First-principles data

An O atom (bonded to 1 In and 3 Zn; 3.09 Å from the defect) at an O vacancy holding one H (charge +1; as H on metal; the missing O was bonded to 3 In and 1 Zn; nearest metals Zn at 1.9 Å, In at 2.2 Å, In at 2.4 Å, In at 2.6 Å and In at 3.5 Å) in non-crystalline In–Ga–Zn oxide with [In]:[Ga]:[Zn] = 2:1:1 was studied in r²SCAN (remark: such values missed their lab check; a learned potential made the glass), where its C_Q(¹⁷O) equals -3.20 MHz and its asymmetry ηQ of the quadrupole coupling tensor equals 0.45.
An O atom (bonded to 4 In; 3.12 Å from the defect) at an O vacancy (charge 0; the missing O was bonded to 3 In; nearest metals In at 1.9 Å, In at 2.4 Å, In at 3.1 Å, In at 3.7 Å and In at 3.8 Å) in am-In2O3 was studied in HSE06 on r2SCAN geometries (remark: such values missed their lab check; a learned potential made the glass; the structure isn't a minimum in HSE06; it may ionize in a larger cell; includes a lasting rearrangement of the glass), where its C_Q(¹⁷O) equals -3.03 MHz.
An O atom (bonded to 2 In and 2 Zn; 3.22 Å from the defect) at interstitial H (charge +1; as a hydroxyl; nearest metals Ga at 2.4 Å, In at 2.7 Å, Ga at 2.8 Å, Zn at 2.9 Å and In at 3.5 Å) in amorphous InGaZnO4 of low density (5.53 g/cm³) was studied in r²SCAN (remark: such values missed their lab check; a learned potential made the glass; the sign means little, as η is near 1), where its C_Q(¹⁷O) equals -2.85 MHz and its asymmetry ηQ of the quadrupole coupling tensor equals 0.91.
Within LAK on r2SCAN geometries, an O atom (bonded to 2 In and 2 Ga; 3.37 Å from the defect) at interstitial H (charge +1; as a hydroxyl; nearest metals Ga at 2.4 Å, In at 2.6 Å, In at 2.9 Å, In at 2.9 Å and In at 3.1 Å) in non-crystalline In–Ga–Zn oxide with [In]:[Ga]:[Zn] = 3:2:1 (remark: such values missed their lab check; a learned potential made the glass; includes a lasting rearrangement of the glass) is found to have a C_Q(¹⁷O) of -2.66 MHz.
An O atom (bonded to 4 In at 2.16 to 2.21 Å) in non-crystalline In–Ga–Zn oxide with [In]:[Ga]:[Zn] = 3:1:2 (defect-free, quenched sample 2) was studied in HSE06 on r2SCAN geometries (remark: such values missed their lab check; a learned potential made the glass), where its C_Q(¹⁷O) equals 2.30 MHz.
An O atom (bonded to 1 Ga and 3 Zn; 2.73 Å from the defect) at an O vacancy holding two H (charge +2; as one H on metal and a hydroxyl; the missing O was bonded to 2 In and 1 Ga; nearest metals Ga at 1.7 Å, In at 2.1 Å, Zn at 3.2 Å, In at 3.3 Å and Zn at 3.4 Å) in amorphous In-Ga-Zn oxide (In:Ga:Zn = 5:1:6) was studied in LAK on r2SCAN geometries (remark: such values missed their lab check; a learned potential made the glass), where its C_Q(¹⁷O) equals 4.05 MHz.
An O atom (bonded to 1 In, 2 Ga and 1 Zn at 1.90 to 2.22 Å) in non-crystalline In–Ga–Zn oxide with [In]:[Ga]:[Zn] = 2:2:1 (defect-free, quenched sample 3) was studied in r2SCAN with semicore states (remark: such values missed their lab check; a learned potential made the glass), where its C_Q(¹⁷O) equals -2.80 MHz.
An O atom (bonded to 2 In and 2 Ga; to 1 In and 2 Ga without the defect; 2.88 Å from the defect) at interstitial H (charge -1; as a hydroxyl; nearest metals In at 2.6 Å, Ga at 2.6 Å, In at 2.8 Å, In at 2.8 Å and In at 3.1 Å) in amorphous indium-gallium oxide (3:1 In:Ga) was studied in LAK on r2SCAN geometries (remark: such values missed their lab check; a learned potential made the glass; it may ionize in a larger cell; metals trap two of the electrons, and in HSE06 such forms are almost never as stable as charge +1; includes a lasting rearrangement of the glass), where its C_Q(¹⁷O) equals -1.83 MHz.
Within HSE06 on r2SCAN geometries, an O atom (bonded to 2 In and 2 Zn; 3.51 Å from the defect) at an O vacancy (charge +2; the missing O was bonded to 1 In and 3 Zn; nearest metals Zn at 2.4 Å, Zn at 2.4 Å, Zn at 2.4 Å, In at 2.6 Å and Zn at 3.1 Å) in non-crystalline In–Ga–Zn oxide with [In]:[Ga]:[Zn] = 1:1:4 (remark: such values missed their lab check; a learned potential made the glass; includes a lasting rearrangement of the glass) is found to have a C_Q(¹⁷O) of -1.12 MHz.
An O atom (bonded to 1 Ga and 3 Zn; 3.59 Å from the defect) at an O vacancy (charge 0; the missing O was bonded to 1 In, 1 Ga and 2 Zn; nearest metals Ga at 1.7 Å, Zn at 1.7 Å, Zn at 1.9 Å, In at 2.8 Å and Ga at 3.5 Å) in non-crystalline In–Ga–Zn oxide with [In]:[Ga]:[Zn] = 1:3:6 was studied in HSE06 on r2SCAN geometries (remark: such values missed their lab check; a learned potential made the glass), where its C_Q(¹⁷O) equals 4.17 MHz.
Within r²SCAN, an O atom (bonded to 1 In and 3 Zn; 3.64 Å from the defect) at interstitial H (charge +1; as a hydroxyl; nearest metals Zn at 2.3 Å, Zn at 2.4 Å, Zn at 2.4 Å, Zn at 2.5 Å and Zn at 2.9 Å) in amorphous indium-zinc oxide (1:5 In:Zn) (remark: such values missed their lab check; a learned potential made the glass; includes a lasting rearrangement of the glass) is found to have a C_Q(¹⁷O) of 1.65 MHz and an asymmetry ηQ of the quadrupole coupling tensor of 0.79.
An O atom (bonded to 2 In and 1 Ga; 3.92 Å from the defect) at an O vacancy holding one H (charge +1; as H on metal; the missing O was bonded to 2 In and 2 Ga; nearest metals Ga at 1.8 Å, Ga at 2.2 Å, In at 2.3 Å, In at 2.7 Å and Ga at 3.5 Å) in amorphous indium-gallium oxide (1:2 In:Ga) was studied in r²SCAN (remark: such values missed their lab check; a learned potential made the glass; includes a lasting rearrangement of the glass), where its C_Q(¹⁷O) equals 6.00 MHz and its asymmetry ηQ of the quadrupole coupling tensor equals 0.55.
An O atom (bonded to 1 In and 3 Zn; 2.71 Å from the defect) at an O vacancy holding one H (charge -1; as H on metal; the missing O was bonded to 1 In and 3 Zn; nearest metals Zn at 1.5 Å, Zn at 1.8 Å, In at 2.0 Å, Zn at 2.5 Å and Zn at 3.1 Å) in amorphous indium-zinc oxide (1:3 In:Zn) was studied in r²SCAN (remark: such values missed their lab check; a learned potential made the glass; it may ionize in a larger cell; metals trap two of the electrons, and in HSE06 such forms are almost never as stable as charge +1), where its C_Q(¹⁷O) equals 1.44 MHz and its asymmetry ηQ of the quadrupole coupling tensor equals 0.19.
An O atom (bonded to 3 In and 1 Zn; 2.87 Å from the defect) at an O vacancy holding one H (charge +1; as H on metal; the missing O was bonded to 2 In and 2 Zn; nearest metals Zn at 1.9 Å, In at 2.1 Å, In at 2.3 Å, Zn at 2.9 Å and Zn at 3.5 Å) in amorphous indium-zinc oxide (1:2 In:Zn) was studied in r²SCAN (remark: such values missed their lab check; a learned potential made the glass; the sign means little, as η is near 1), where its C_Q(¹⁷O) equals 2.34 MHz and its asymmetry ηQ of the quadrupole coupling tensor equals 0.95.
An O atom (bonded to 3 In and 1 Zn; 3.57 Å from the defect) at an O vacancy (charge +2; the missing O was bonded to 3 In and 2 Zn; nearest metals In at 2.0 Å, In at 2.4 Å, Zn at 2.5 Å, Zn at 2.7 Å and In at 2.7 Å) in amorphous indium-zinc oxide (1:1 In:Zn) was studied in LAK on r2SCAN geometries (remark: such values missed their lab check; a learned potential made the glass), where its C_Q(¹⁷O) equals -2.01 MHz.
Within r2SCAN with semicore states, an O atom (bonded to 1 In and 2 Ga at 1.84 to 2.17 Å) in amorphous indium-gallium oxide (1:1 In:Ga) (defect-free, quenched sample 3) (remark: such values missed their lab check; a learned potential made the glass) is found to have a C_Q(¹⁷O) of 4.37 MHz.
An O atom (bonded to 2 In and 2 Zn at 1.98 to 2.17 Å) in amorphous indium-zinc oxide (5:1 In:Zn) (defect-free, quenched sample 1) was studied in HSE06 on r2SCAN geometries (remark: such values missed their lab check; a learned potential made the glass), where its C_Q(¹⁷O) equals -2.49 MHz.
Within r²SCAN, an O atom (bonded to 4 Ga; to 3 Ga without the defect; 2.91 Å from the defect) at an O vacancy holding one H (charge -1; as H on metal; the missing O was bonded to 3 Ga; nearest metals Ga at 1.5 Å, Ga at 1.7 Å, Ga at 1.9 Å, Ga at 3.3 Å and Ga at 3.5 Å) in amorphous gallium-zinc oxide (5:1 Ga:Zn) (remark: such values missed their lab check; a learned potential made the glass; metals trap two of the electrons, and in HSE06 such forms are almost never as stable as charge +1) is found to have a C_Q(¹⁷O) of 3.24 MHz and an asymmetry ηQ of the quadrupole coupling tensor of 0.56.
An O atom (bonded to 2 In and 2 Zn; 3.18 Å from the defect) at an O vacancy (charge 0; the missing O was bonded to 1 In, 1 Ga and 2 Zn; nearest metals Ga at 1.7 Å, Zn at 1.9 Å, Zn at 2.0 Å, In at 2.9 Å and Ga at 3.2 Å) in non-crystalline In–Ga–Zn oxide with [In]:[Ga]:[Zn] = 4:2:3 was studied in r²SCAN (remark: such values missed their lab check; a learned potential made the glass), where its C_Q(¹⁷O) equals 2.57 MHz and its asymmetry ηQ of the quadrupole coupling tensor equals 0.52.
Within LAK on r2SCAN geometries, an O atom (bonded to 1 In and 2 Ga; 3.24 Å from the defect) at interstitial H (charge -1; as H on metal; nearest metals In at 1.7 Å, Ga at 2.6 Å, Zn at 2.7 Å, Ga at 2.8 Å and Zn at 3.1 Å) in amorphous In-Ga-Zn oxide (In:Ga:Zn = 2:1:3) (remark: such values missed their lab check; a learned potential made the glass; usually not the lowest form at this charge; includes a lasting rearrangement of the glass) is found to have a C_Q(¹⁷O) of 4.40 MHz.
Within LAK on r2SCAN geometries, an O atom (neighbours Ga at 1.82 Å (which has 4 O), Ga at 1.94 Å (3 O), Ga at 1.96 Å (5 O); 2.8 Å from the defect) at an O vacancy (charge 0; the missing O was bonded to 3 Ga; nearest metals Ga at 1.5 Å, Ga at 1.7 Å, Ga at 2.7 Å, Zn at 3.1 Å and Zn at 3.2 Å) in amorphous Ga-Zn oxide (Ga:Zn = 1:1) (remark: such values missed their lab check; a learned potential made the glass) is found to have a C_Q(¹⁷O) of 5.67 MHz and an asymmetry ηQ of the quadrupole coupling tensor of 0.42.
Within LAK on r2SCAN geometries, an O atom (bonded to 3 Ga; 3.70 Å from the defect) at an O vacancy (charge +2; the missing O was bonded to 3 Ga; nearest metals Ga at 2.0 Å, Ga at 2.1 Å, Ga at 2.7 Å, Ga at 3.0 Å and Ga at 3.0 Å) in am-Ga2O3 (remark: such values missed their lab check; a learned potential made the glass) is found to have a C_Q(¹⁷O) of 5.06 MHz.
An O atom (bonded to 1 In and 2 Ga at 1.84 to 2.13 Å) in amorphous In-Ga-Zn oxide (In:Ga:Zn = 1:3:2) (defect-free, quenched sample 4) was studied in LAK on r2SCAN geometries (remark: such values missed their lab check; a learned potential made the glass), where its C_Q(¹⁷O) equals 4.91 MHz.
An O atom (bonded to 1 In, 1 Ga and 1 Zn at 1.89 to 2.08 Å) in non-crystalline In–Ga–Zn oxide with [In]:[Ga]:[Zn] = 2:3:1 (defect-free, quenched sample 1) was studied in LAK on r2SCAN geometries (remark: such values missed their lab check; a learned potential made the glass), where its C_Q(¹⁷O) equals 4.93 MHz.